Simulation summary

BaCdAsF (P4/nmm) by r2SCAN -> energy of formation -2.10 eV/atom
ordered Hf$_{0.5}$Ti$_{0.5}$N (P-6m2) by PBEsol -> energy of formation -1.79 eV/atom
W2S3Se (Pmn21) by SCAN (remark: doubtful: it includes the strain energy of another functional's geometry) -> energy of formation -0.76 eV/atom
RuCoAgAl (F-43m) by SevenNet-0 (machine-learned potential) -> energy of formation 0.20 eV/atom
ordered MoS$_{0.5}$Se$_{1.5}$ (P-3m1), P-3m1 order with 20% unlike pairs by PBE (remark: doubtful: it includes the strain energy of another functional's geometry) -> energy of formation -0.71 eV/atom
Ho2Ni12As7 (P-6) by PBE -> energy of formation -0.53 eV/atom
farringtonite Mg$_3$P$_2$O$_8$ by PBE -> energy of formation -2.66 eV/atom; vs experimental value: formation enthalpy -3745.1 kJ/mol (powder, 298.15 K, weighted average of calorimetric and third-law values, calorimetry and equilibrium data)
thiospinel FeCo$_2$S$_4$ by optB86b-vdW (remark: doubtful: it includes the strain energy of another functional's geometry) -> energy of formation -0.59 eV/atom
CoPd (R-3m) by PBE -> energy of formation 0.10 eV/atom
ordered Sn$_{0.5}$Ge$_{0.5}$O$_2$ (Cmmm) by SevenNet-l3i5 (machine-learned potential) -> energy of formation -1.58 eV/atom
ordered Ge$_{0.4}$Sn$_{0.6}$O$_2$ (Cmmm) by r2SCAN -> energy of formation -1.81 eV/atom
TaNbO$_5$ (P2/m) by SevenNet-l3i5 (machine-learned potential) -> energy of formation -2.68 eV/atom
Fe$_2$Co$_4$InSb (R-3m) by PBE -> energy of formation 0.05 eV/atom
ScGa$_2$AlO$_6$ (R3) by SevenNet-l3i5 (machine-learned potential) -> energy of formation -2.52 eV/atom
Ge$_7$SSe$_3$Te$_3$ (Cm) by PET-OMat-S (machine-learned potential) -> energy of formation -0.15 eV/atom
PbCd$_3$S$_4$ (R3m) by MACE-MPA-0 (machine-learned potential) -> energy of formation -0.56 eV/atom